## NiSi in Pmmn, (010) surface, 6.6 Å film
r²SCAN results
average nearest-neighbor distance ⟨dNN⟩: 2.294 Å
geometric slab thickness excluding atomic radii: 4.835 Å
smallest interatomic separation: 2.264 Å

## Y3Ru(010) surface in Pnma, 13.6 Å slab
GGA-PBEsol results
average nearest-neighbor distance ⟨dNN⟩: 2.754 Å
geometric slab thickness excluding atomic radii: 12.28 Å
smallest interatomic separation: 2.690 Å

## CsLiTeO4(100) surface in I-4, 9.1 Å slab
GGA-PBE results
average nearest-neighbor distance ⟨dNN⟩: 2.020 Å
geometric slab thickness excluding atomic radii: 8.603 Å
smallest interatomic separation: 1.827 Å

## SiC(11-20) surface in P-6m2, 9.3 Å slab
GGA-PBE results
average nearest-neighbor distance ⟨dNN⟩: 1.707 Å
geometric slab thickness excluding atomic radii: 8.045 Å
smallest interatomic separation: 1.364 Å